r2SCAN+U+rVV10 gives Cr2Ru2O11 in R32 a density of 4.16 g cm⁻³ and a decomposition energy (negative if stable) of 70 meV/atom.
r2SCAN predicts that Nb2MgN4 in Cm has a density of 5.10 g cm⁻³, a decomposition energy (negative if stable) of 61 meV/atom and a crystal binding energy relative to isolated atoms of 5.94 eV/atom.
r2SCAN+rVV10 gives ordered Mg0.5Zn0.5Sb in P4_2/mmc a formation enthalpy of -0.04 eV/atom.
r2SCAN predicts that InZn3Si in Amm2 (NSP calculation) has a density of 6.22 g cm⁻³, a crystal binding energy relative to isolated atoms of 2.23 eV/atom and a density of states at the Fermi energy of 0.309 per eV per atom.